Calculated properties

DD-PBE0 on HSE06 geometries gives the hafnium–chlorine complex (Hf_Zr–Cl_O) in monoclinic zirconium dioxide (charge 0, spin 1/2, on the O site with 3 Zr at a mean 2.09 Å, about C1 symmetry, nucleus: Zr with 7 O at 2.06 to 2.29 Å, 5.58 Å from the atom with the most spin) (remark: hardly checked against measurements for such a metal; much of the isotropic part may be the PAW potential's error; the isotropic part is numerically unsure by about 3 MHz; the orbital term is left out, and may be large; the isotropic part lacks core polarization) an a_iso(⁹¹Zr) of -5.60 MHz.